DFT results

Crystal; Symmetry; System; Functional; Cell volume per atom [Å3/atom]
Hf2NiGa3; R-3m, rhombohedral; -; r²SCAN; 16
CeFeGe3; I4mm, tetragonal; ε_[001] = -2%, uniaxial; rSCAN; 18